DFT results

We ran r2SCAN on Hf3Ta2 in R-3m and found that its density is 14.70 g/cm³, its cohesive energy is 6.82 eV/atom and its states at Fermi level is 1.63 per eV per atom.
We ran r²SCAN+rVV10 on α-dipotassium tetrabromozincate and found that its density is 3.44 g/cm³ and its cohesive energy is 2.95 eV/atom.
We ran r²SCAN+rVV10 on Ba$_2$AcCuSe$_4$ in Cmc2$_1$ and found that its density is 5.90 g/cm³, its energy above competing phases is 64 meV/atom and its cohesive energy is 4.86 eV/atom.
We ran r2SCAN on Ti$_4$NH$_3$ in Cmmm and found that its density is 4.69 g/cm³, its energy above competing phases is 64 meV/atom, its cohesive energy is 4.61 eV/atom and its states at Fermi level is 0.70 per eV per atom.